Calculated properties

## a-InGaZnO4 (cooling rate 3 K/ps), In atom (neighbours O at 2.10, 2.15, 2.15, 2.15, 2.21 and 2.52 Å; nearest metal Zn at 2.92 Å; 3.08 Å from the defect) at interstitial H (charge 0; as H on metal; nearest metals Zn at 1.8 Å, Zn at 2.1 Å, In at 2.6 Å, Zn at 2.8 Å and In at 3.1 Å)
HSE06 on r²SCAN geometries results
remark: a learned potential made the glass; the structure isn't a minimum in HSE06; this method's Ga and In couplings were 30 to 70% too small in two measured radicals; the isotropic part lacks core polarization; this form is never the stable one in HSE06
isotropic ¹¹⁵In hyperfine coupling: -20.3 MHz
principal ¹¹⁵In hyperfine value (smallest in size): -19.9 MHz
principal ¹¹⁵In hyperfine value (middle in size): -20.1 MHz
principal ¹¹⁵In hyperfine value (largest in size): -20.9 MHz

## 2H-MoS2, Bi_{Mo} center
G₀W₀@r²SCAN + r²SCAN+rVV10 relaxation energies results
remark: spin-orbit coupling matters here, and is left out; a charge may not be stable; a doubtful quasiparticle; not converged with the cell's size; not checked against measurements
transition level above valence band (-2/-3): 1.59 eV

## Sc-substituted Pbca Hf0.5Zr0.5O2 (antipolar orthorhombic), Sc/(all cations) = 6.25%, compensating O vacancy site fraction = 1.56%, film constrained in plane to the (001) net of the polar phase, biaxially strained by 0%, own lowest-energy orientation, alloy modeled by one Hf15Zr15Sc2O63 SQS
DFT (r2SCAN) results
remark: not checked against measurements
shortest edge of the pseudocubic cell: 5.035 Å
middle edge of the pseudocubic cell: 5.051 Å
longest edge of the pseudocubic cell: 5.257 Å

## gaseous AuF, name: gold monofluoride
ωB97M-V without VV10//ωB97X-D3(BJ) results
dipole moment: 4.67 D